Calculated properties

compound; system; method; remark; thermodynamically stable charge state with the Fermi level at the Si valence band maximum [e]; thermodynamically stable charge state for EF at the Si CBM [e]
Pt on Si's site near the interface of Si3N4 on Si(001); 3.9 Å into the Si from interface 1; DFT-HSE06; "one site in one model; shallow levels aren't counted"; 1; -1
Se on Si's site near the interface of SiO2 on Si(001); 3.7 Å into the Si from interface 1; HISS; "one site in one model; shallow levels aren't counted"; 2; 0.00